Computed values

## CoGeTa (F-43m, cubic)
r2SCAN results
length of lattice vector a: 5.663 angstrom

## Ni2W(10-10) surface (P6/mmm, hexagonal), 14.0 Å film
BEEF-vdW results
surface formation energy: 2.6 J/m²

## CdLiMgScTe4 (C2, monoclinic)
PET-OMat-S (machine-learned potential) results
volume: 35 Å³ per atom

## In2Ga2S3Te3, P substituting for S (site 1 of 3) in a sheet, 1 in 6
vdW-DF2 results
remark: doubtful: it includes the strain energy of another functional's geometry
substitution energy E_sub: 1.6 eV

## Li2O, (311)-oriented film, about 14 Å thick, with Ag for the outermost Li
HSE06 results
computed Eg^dir: 2.131 eV

## MoS3Se5W3 (P3m1, trigonal), P(Se) defect (site 1 of 5), 1 in 15
rev-vdW-DF2 results
remark: doubtful
substitution energy E_sub: 1.1 eV

## Mn2CoAl (P4mm), Fe substituting for Co, 1 in 8
PBEsol results
remark: doubtful
electronic density of states near the Fermi level (within about 0.4 eV): 0.723 states/eV per atom
spin polarization P close to the Fermi level: 50.00 %
total spin moment per cell: 16.28 Bohr magnetons
maximum site-projected spin moment: 2.060 Bohr magnetons

## TaPt3Se8 (P-3m1), Cl substituting for Se (site 2 of 4), 1 in 24
HSE06+D3(BJ) results
remark: doubtful: it includes the strain energy of another functional's geometry
substitution energy E_sub: 0.7 eV

## Ba4BrFN2 (R-3m, rhombohedral), Ge(N) defect, 1 in 8
r2SCAN results
total spin moment per cell: 1 Bohr magnetons
maximum site-projected spin moment: 0.498 Bohr magnetons

## N4NbTiZr2 (P-6m2, hexagonal), neutral Zr(Nb) defect, 72-atom cell
N12 results
electronic density of states near the Fermi level (within about 0.4 eV): 0.384 states/eV per atom

## S4TeZr, free-standing 2D crystal
PBEsol results
ionization potential (IP): 6.0 eV

## Mo2Ti, (110)-oriented film, about 11 Å thick
HSE12s+SOC results
electronic density of states near the Fermi level (within about 0.2 eV): 0.716 states/eV per atom

## Heusler AlCo2Nb (Fm-3m, cubic), neutral V(Al) defect, 32-atom cell
HSE06 results
electronic density of states near the Fermi level (within about 0.4 eV): 0.411 states/eV per atom
spin polarization P close to the Fermi level: -15.79 %
total spin moment per cell: 15.11 Bohr magnetons
maximum site-projected spin moment: 1.444 Bohr magnetons

## GeSi2Sn(100) surface (Ama2, orthorhombic), 12.1 Å film, hydrogen-capped
LDA results
computed Eg^dir: 0.700 eV

## AlTi (Pmma, orthorhombic)
PBEsol results
electronic density of states near the Fermi level (within about 0.2 eV): 1.063 states/eV per atom

## Pb5Se2Te3 (C2/m, monoclinic)
LDA results
computed maximum bandgap in the neighbourhood of the Fermi energy: 0.483 eV
computed ε(lowest unoccupied) − ε(highest occupied): 0.483 eV